formula  space group  case  functional  remark  result
Si–O scission in Si(OH)F2-OH(aq) by F⁻(aq)  -  extra explicit waters: 3, etchant: 1 M, mechanism: associative  ωB97M-V/C-PCM//B3LYP-D4  this method missed its lab check  Gibbs energy of activation at 25 °C taken as the largest increase from the reactants or any preceding minimum 76.9 kJ mol⁻¹; log10 k (Eyring, per bond, k in s⁻¹, 25 °C, 1 M etchant) -0.7
amorphous BN with sp² bonding  -  reaction B-N + HCl → B-Cl + H-N of one molecule with one B-N bond, single typical site: bond length 1.46 Å, B under attack with 3 N neighbors, departing N with 3 B neighbors and angles to the bond of 121° and 129°  rev-vdW-DF2 on r²SCAN+rVV10 geometries  the same calculation in r2SCAN+rVV10 missed its lab check on reaction energies; the glass is a bond-switching model; the molecule splits at another bond first  net reaction energy E_rxn (reference: molecule in vacuum and empty glass matrix, negative values favorable) 0.19 eV
amorphous InZnO_x (In/Zn = 1/2)  -  Zn atom (bonded to 5 O; to 4 O without the defect; 3.19 Å from the defect) at an O vacancy (charge +2; the missing O was bonded to 2 In and 2 Zn; nearest metals Zn at 1.7 Å, In at 2.2 Å, In at 2.3 Å, Zn at 2.9 Å and Zn at 3.2 Å)  LAK on r²SCAN geometries  such values missed their lab check; a learned potential made the glass; the sign means little, as η is near 1  ⁶⁷Zn NQCC (C_Q) -14.4 MHz
non-crystalline InGaZnO4  -  O atom (neighbours Ga at 1.85 Å (which has 4 O), Zn at 1.99 Å (4 O), Zn at 2.00 Å (4 O), In at 2.44 Å (5 O); 1.94 Å from the defect) at an O vacancy (charge +2; the missing O was bonded to 1 In and 2 Zn; nearest metals Zn at 2.0 Å, In at 2.2 Å, Zn at 2.4 Å, Ga at 2.7 Å and Ga at 2.7 Å), 1 eV broadening, energies calibrated against the measured ZnO peak  r²SCAN with a full core hole  such values missed their lab check; a learned potential made the glass  oxygen K-edge photoabsorption onset (defined by σ reaching 0.25 Mb) 532.22 eV; absorption-weighted mean photon energy ⟨E⟩ at the O K edge from 528 to 548 eV 538.43 eV; O K-edge NEXAFS peak position (1st of 2) 535.0 eV; O K-edge XAS peak position (peak 2 of 2) 541.0 eV
ZB gallium arsenide  -  gallium-magnesium pair (Ga_As–Mg_Ga), charge +3, atom: As with 4 Ga at 2.49 to 2.53 Å and 1 Mg at 2.74 Å, 2.7 Å from the defect  PBEsol ΔSCF on r²SCAN geometries  such values missed their lab check; one k-point can split like atoms by about 0.3 eV  As 3d core-level shift (CLS) referenced to the ideal bulk crystal 0.73 eV
the reaction CH2CH* → CH2C* + H* on Si/Ti-terminated Ti5Si3(0001)  -  -  r²SCAN+rVV10//rev-vdW-DF2  not checked against measurements; run without spin, with rev-vdW-DF2's change with spin added; the program warned about an electronic state; an adsorbed atom has sunk below the surface  surface reaction energy ΔE, each adsorbate in its own cell -1.00 eV
adsorbate-free β-Ga2O3(010)  -  etch step CH2F2(g) → CH2F (on 1 O) + F (on 2 Ga), with the surface's O-Ga formed (CH2F2 breaking its C-F bond), 1.37 nm² supercell  HSE06-D3(BJ)//r²SCAN+rVV10  the surface is metastable, as it has a lower form  calculated electronic band gap of the thin slab prior to the step, with surface states included 3.06 eV; highest occupied level of the slab relative to the vacuum level before reaction -7.21 eV; pre-reaction lowest unoccupied energy level of the slab with respect to vacuum -4.16 eV; calculated E_gap (thin slab, incl. surface states, TS) 3.10 eV; calculated Eg of the thin slab with adsorbed products, surface states included 3.06 eV
α-Al2O3  R-3c  Ge on Al's site next to La on Al's site, charge +2, spin 1/2, about C1 symmetry, nucleus: O with 3 Al at 1.87 to 1.94 Å, 1 O at 2.09 Å and 1 La at 2.21 Å, 2.09 Å from the atom with the most spin  HSE06  -  Fermi contact hyperfine coupling a_iso of ¹⁷O -76.2 MHz; A_dip(¹⁷O) (A∥ = A_iso + 2A_dip) -60.9 MHz; ¹⁷O CQ -5.29 MHz; EFG asymmetry (Vxx − Vyy)/Vzz 0.34; site spin magnetisation (Voronoi-cell integration) 0.353 electrons; s-orbital spin population in the atom's PAW sphere 0.011 electrons
an O vacancy with added Cl near the interface of amorphous HfO2 on amorphous InGaZnO4  -  5.7 Å into the amorphous HfO2 from interface 1  r2SCAN  one site in one model; a lower structure may be missing; the passivant doesn't stay bonded at the defect; includes a wider rearrangement of the stack; its depth differs with its charge; not checked against measurements  binding energy with respect to atomic Cl (positive = exothermic binding) at EF = EV of amorphous InGaZnO4 2.05 eV
(100)-oriented aluminum with 12.6 × 10¹⁴ fluorine atoms/cm² added to its bare surface  -  recoil ejection of AlF from the surface, kick along the outward normal to the group AlF as a whole with ligands that it shared with its neighbours, which has 5 Al-F, 2 Al-Al and 1 F-Al bonds to the surface and whose Al lies 1.16 Å below the highest atom, 1.27 nm² cell at 0 K, one trajectory after a recoil of 13.35 eV  r²SCAN molecular dynamics  -  normal translational energy of AlF at t = 72.1 fs 3.22 eV; normal translational energy of AlF at t = 87.09 fs 2.29 eV; normal translational energy of AlF at t = 107.18 fs 0.94 eV; normal translational energy of AlF at t = 141.3 fs 0.38 eV
reaction Ru(chd)(CO)3* → Ru(CO)3* + chd* on Al-terminated RuAl(100) precovered with 1.2 chd per nm²  -  1.61 nm² cell, chd: 1,3-cyclohexadiene  harmonic transition-state theory on RPBE//rev-vdW-DF2  a lower path may have been missed; any barrier to entering the layer is left out; DFT didn't follow the whole path; may be too fast, as any rise to the separated fragments isn't counted  log10 γ (reaction probability per gas-phase collision with the surface, no blocking by the layer, 300 °C) -16.4
a-In–Ga–Zn–O with cation ratio In:Ga:Zn = 1:2:1  -  O atom (bonded to 1 In, 1 Ga and 2 Zn; 3.30 Å from the defect) at an O vacancy (charge 0; the missing O was bonded to 1 In, 1 Ga and 1 Zn; nearest metals Ga at 1.7 Å, Zn at 1.7 Å, In at 2.9 Å, Ga at 3.1 Å and Ga at 3.2 Å)  LAK on r²SCAN geometries  such values missed their lab check; a learned potential made the glass; includes a lasting rearrangement of the glass  nuclear quadrupole coupling constant C_Q of ¹⁷O 2.36 MHz
bare monoclinic ZrO2(-111)  -  F atom (bonded to 2 Zr of the surface) of the adsorbed product of the step WF5* → WF4* + F* (earlier: WF6 dissociates at its bond to F), coverage 0.75 per nm²  r²SCAN+rVV10  the product may have lower forms  smallest r(F–Zr) to a substrate atom 2.12 angstrom; longest F–Zr bond length to the surface 2.16 angstrom; height z (z = 0 at the top heavy atom of the adsorbate-free surface) 0.0 angstrom
dissociation of adsorbed CH3NHCH2CH2N(CH3)CH3 into CH3N(CH3)CH2CH2NCH3* and H* on Al-terminated NiAl(100)  -  -  harmonic transition-state theory on r²SCAN+rVV10//rev-vdW-DF2  the same calculation in rev-vdW-DF2 missed its lab check on barriers  log10 of the forward rate constant in s⁻¹ at 200 °C 7.3; log10 of the forward rate constant in s⁻¹ at 300 °C 8.5; log10 of the forward rate constant in s⁻¹ at 400 °C 9.3; log10 of the reverse rate constant in s⁻¹ at 300 °C, per site at unit coverages 0.0; log10 of the reactive sticking coefficient at 300 °C 0.0
AlH(iPr-amd) adsorbed on Co(0001)  -  iPr-amd: N,N'-diisopropylacetamidinate  rev-vdW-DF2  some starts fell apart, so it may be short-lived  net QTAIM charge on the adsorbate 0.32 e; ΔΦ (after minus before adsorption) at one adsorbate per 1.33 nm² -1.20 eV
the reactant complex of the gas-phase protolysis Hf(NH2)3F + NH3 → Hf(NH2)4 + HF  -  singlet  ωB97M-V//ωB97X-D3(BJ)  not checked against measurements  H(298 K) − ΣH(free reactants, 298 K) -66.1 kJ mol⁻¹
baddeleyite-type hafnium oxide  -  aluminum-lithium pair (Al_Hf–Li_i), charge +1, spin 1/2, about C1 symmetry, nucleus: Al with 5 O at 1.82 to 1.95 Å and 1 Li at 2.41 Å, part of the defect, 1.9 Å from the atom with the most spin  HSE06  the isotropic part lacks core polarization  isotropic ²⁷Al HFCC -12.0 MHz; ²⁷Al anisotropic hyperfine constant b (A∥ = a + 2b) 0.75 MHz
surface reaction Rh(CH2CHCH2)3_ads → Rh(CH2CHCH2)2(CH2CHCH)_ads + H_ads on Rh(211) with 2.2 × 10¹⁴ cm⁻² of preadsorbed CH2CHCH2  -  1.78 nm² surface supercell  rev-vdW-DF2  this method missed its lab check on clean surfaces' barriers  activation energy from the adsorbed reactant 0.29 eV; saddle-point energy with respect to the gaseous reactant -1.86 eV; ΔEa,app (covered − clean), with gas-phase reference states 1.95 eV
α-cristobalite SiO2(101) with 4.9 single silanols per nm²  -  band of the Si-O stretch of OH bonded to Hf and Si (one mode per cell) at the reacting site after the step O-HfCl3* + NH3 → O-HfCl2(NH2)* + HCl (earlier: HfCl4 binds at O-H and loses Cl as HCl), 1.6 nm² cell  PBEsol  such values missed their lab check in r2SCAN+rVV10; another conformer than in r2SCAN+rVV10; the product may have lower forms  ν̃_harm 815 cm⁻¹
the reaction C2H4* → 2 CH2* on Ir(100)  -  -  rev-vdW-DF2  not checked against measurements  surface reaction energy ΔE, each adsorbate in its own cell -0.02 eV
N2H4 adsorbed on Mo(321) precovered with 2.4 (Cp) per nm²  -  1.67 nm² cell  r²SCAN+rVV10//rev-vdW-DF2  the same calculation in rev-vdW-DF2 missed its lab check on clean surfaces; the layer has a lower arrangement that the search missed; the clean surface's cell may differ in width  shift in adsorption energy vs. the clean surface (positive if weaker) 0.40 eV
amorphous InGaO_x (In/Ga = 3/1)  -  O atom (bonded to 2 In and 1 Ga; 3.27 Å from the defect) at interstitial H (charge -1; as a hydroxyl; nearest metals Ga at 2.3 Å, In at 2.7 Å, In at 2.8 Å, In at 2.9 Å and In at 3.1 Å)  r2SCAN  not checked against measurements; a learned potential made the glass; metals trap two of the electrons, and in HSE06 such forms are almost never as stable as charge +1; includes a lasting rearrangement of the glass; without the cell's charged background, about 0.2 eV higher per unit of positive charge; with the core hole its sign may differ  O 1s BE shift (initial state only) vs. mean O BE of the defect-free film -0.24 eV; initial-state chemical shift of the O 1s XPS binding energy from the same atom's defect-free value -0.09 eV
V_O + F near the interface of a-La2O3 on a-SiO2  -  0.3 Å deep in a-SiO2, measured from interface 1  r2SCAN  one site in one model; includes a wider rearrangement of the stack; its depth differs with its charge; not checked against measurements  energy released on binding a free F atom, with the Fermi level at the conduction-band minimum of amorphous La2O3 6.48 eV
breaking of the Si-O bond of Si(OH)F2-OH by HF and HCl together in aqueous medium  -  3 extra explicit H2O, [preassociated etchant] = 1 M, associative mechanism  PBE0-D3(BJ)/SMD//B3LYP-D4  this method missed its lab check  relative Gibbs energy of the pre-reactive complex (25 °C, separated reactants as zero) 11.2 kJ mol⁻¹; relative Gibbs energy of TS1 (Si-F bond forming and H transfer, 25 °C, separated reactants taken as zero) 42.8 kJ mol⁻¹; relative Gibbs energy of intermediate 1 (adduct, 25 °C, separated reactants = 0) 17.6 kJ mol⁻¹; free energy of the hydrogen-transfer transition state TS2 with respect to the isolated reactants at 25 °C 29.6 kJ mol⁻¹; relative free energy at 25 °C of the adduct formed as the second intermediate, with the sum of the isolated reactants set to zero 9.8 kJ mol⁻¹; ΔG‡ for Si-O bond cleavage via TS3 measured from the separated reactants at 25 °C 25.4 kJ mol⁻¹
the reaction OH* → H* + O* on Al/Cu-terminated θ-CuAl2(101)  -  -  harmonic transition-state theory on optB88-vdW//rev-vdW-DF2  the same calculation in rev-vdW-DF2 missed its lab check on barriers  log10 of the forward rate constant in s⁻¹ at 200 °C 6.1; log10 of the forward rate constant in s⁻¹ at 300 °C 7.3; log10 of the forward rate constant in s⁻¹ at 400 °C 8.1; log10 of the reverse rate constant in s⁻¹ at 300 °C, per site at unit coverages -0.4
an extra Mo atom in amorphous W2N  -  relaxed from the largest voids, mean over sites  r2SCAN  this method missed its lab check; a learned potential made the glass; some hops end in hardly any well; single hops understate the barrier to diffusion  single-hop diffusion barrier, easiest hop 1.17 eV
w-aluminum nitride  -  sulfur-vacancy pair (S_N–Vac_N), most favourable atomic arrangement for each defect charge  HSE06  not checked against measurements  change in defect formation energy at -1.5% volumetric strain under hydrostatic deformation, charge state 0 260 meV; change in defect formation energy at +1.5% volumetric strain under hydrostatic deformation, charge state 0 -262 meV; strain-induced shift in formation energy under -2% in-plane biaxial strain on (001), charge state q = 0 371 meV; strain-induced shift in formation energy under +2% in-plane biaxial strain on (001), charge state q = 0 -516 meV; strain-induced shift in formation energy for the lowest-energy defect orientation, uniaxial stress along [100], -1% strain, q = 0 28 meV; strain-induced shift in formation energy for the lowest-energy defect orientation, uniaxial stress along [100], +1% strain, q = 0 -140 meV
GaN(10-10), with one NH2 on each top Ga and one H on each top N  -  band of the free N-H stretch of hydrogen-bonded NH2 bonded to Ga (one mode per cell) at the reacting site after the step N-H* + HfCl4 → N-HfCl3* + HCl, 1.0 nm² cell  r²SCAN+rVV10  the product may have lower forms  ν̃_harm 3508 cm⁻¹; ω_harm (D in place of H) 2568 cm⁻¹
the reaction SiI3CH3* → CH3* + SiI3* on Si-terminated hexagonal MoSi2(10-11)  -  -  harmonic transition-state theory on r²SCAN+rVV10//rev-vdW-DF2  the same calculation in rev-vdW-DF2 missed its lab check on barriers  log10 of the forward rate constant in s⁻¹ at 200 °C -5.7; log10 of the forward rate constant in s⁻¹ at 300 °C -2.4; log10 of the forward rate constant in s⁻¹ at 400 °C -0.2; log10 of the reactive sticking coefficient at 300 °C -14.0
SiO2 on Si(110)  -  O atom (bonded to 2 Si at 1.61 to 1.62 Å with an angle of 165°; 2.4 Å from the defect's centre; 3.0 Å into the amorphous SiO2 from the interface) at an O vacancy (charge 0; 0.9 Å into the amorphous SiO2 from the interface) in a stack  HSE06 ΔSCF  atoms' shifts narrowly missed their lab check; one small model of the interface  EB(O 1s, with defect) − EB(O 1s, same atom without defect) -0.27 eV
perovskite cell of 8 BaZrO3 units with co-substitution of 1 Zr by Sc and 1 O by F  -  most stable configuration found, fully relaxed, Pm symmetry, pseudocubic a ≤ b ≤ c, clamped single-domain values at 0 K  PBEsol  the same calculation in r2SCAN+rVV10 missed its lab check; the cell is polar, so this may be a frozen ferroelectric's response; its symmetry isn't settled  isotropic average of the static dielectric tensor 49.0; static εr (E ∥ a) 48.3; static permittivity in the b direction 53.5; εc(0) 45.3
germanium-I  -  iridium on a lattice site (Ir_Ge), most favourable atomic arrangement for each defect charge  HSE06  -  Ω_rel at q = 0 -3.5 Å3; minimum dE_f/dε over defect orientations for biaxial tensile strain in the (001) plane, charge state 0 -14 meV/%; maximum dE_f/dε over defect orientations for biaxial tensile strain in the (001) plane, charge state 0 38 meV/%; strain derivative of the defect formation energy for uniaxial stress along [110] (tensile strain positive), charge state 0, minimum over defect orientations -47 meV/%; dE_f/dε for uniaxial stress ∥ [110] (ε > 0 in tension, q = 0, max. over orientations) 33 meV/%